{"formula": "C", "sg": "Fd-3m", "case": "substitutional Y dopant (Y_C), charge state +2, total spin 3/2, approximate point group C3v", "xc": "DD-PBE0 on HSE06 geometries", "remark": "the ground state is unsure", "N↑ − N↓ summed over all C atoms [electrons]": 2.71, "N↑ − N↓ summed over all Y atoms [electrons]": 0.29}
{"formula": "4H-SiC", "sg": "P63mc", "case": "Rh-on-Si substitution (Rh_Si), at the h site of the Si sublattice in 4H, -1 charge state, total spin 1, near-Cs symmetry", "xc": "PBEsol on HSE06 geometries", "remark": "the ground state is unsure", "N↑ − N↓ summed over all C atoms [electrons]": 0.86, "N↑ − N↓ summed over all Rh atoms [electrons]": 0.73, "N↑ − N↓ summed over all Si atoms [electrons]": 0.41}